| formula | case | method | remark | shortest C-N distance from the solute [Å] | Bader charge of the carbon solute [e] | Voronoi polyhedral volume of the C solute atom [Å3] |
|---|---|---|---|---|---|---|
| C at the coincidence interface of Cu(111) with N-terminated TiN(111) | most stable site, one solute atom per 0.66 nm², matched at 4:3 surface cells, rotated by 30°, TiN strained by -2.4% and -2.4% | DFT-r2SCAN | an idealized interface, with no sites tried inside the TiN | 1.27 | 0.34 | 9.4 |